Simulation summary

monoclinic Cd3 Te8 Zn5 (space group Cm), Sb_Te (site 6 of 8), on 1 of 24 sublattice sites by SOGGA (remark: doubtful: the moment doesn't fit the electron count, so bands are partly filled on this k-mesh) => total magnetization of the cell 0.557 Bohr magnetons, largest on-site spin moment 0.084 Bohr magnetons